DFT results

Task: estimate the DFT (r2SCAN) result for Ti4RhAu3 intermetallic (#139) (remark: without LO-TO splitting).
Answer: top zone-centre optical mode 276 cm⁻¹

Task: estimate the PET-MAD-S 1.6 (machine-learned potential) result for strontium gold phosphide (SrAu4P2) (#166).
Answer: atomic volume 20 Å³/atom

Task: estimate the MACE-MPA-0 (machine-learned potential) result for Ir3PtSn8 (Pm-3m).
Answer: bulk modulus K 93 GPa

Task: estimate the DFT (r2SCAN) result for brownmillerite In2O5Sr2 (+1.6% strain along [100], no Poisson relaxation).
Answer: total (electronic + ionic) dielectric constant 14